Calculated properties

Compound; System; Theory; Aluminum-27 nuclear quadrupole coupling eQV_zz/h [MHz]; η_Q; net spin within the atom's Voronoi cell [electrons]; Site-projected net spin of s character (PAW sphere) [electrons]; N_p↑ − N_p↓ in the atom's PAW sphere [electrons]; d-orbital spin population in the atom's PAW sphere [electrons]
alpha-Al2O3; N on the O site complexed with N on the O site, charge +1, spin 1/2, about C1 symmetry, nucleus: Al with 5 O at 1.84 to 1.98 Å and 1 N at 2.00 Å, 2.83 Å from the atom with the most spin; hybrid DFT (HSE06); 2.83; 0.89; 0.032; 0.007; 0.014; 0.006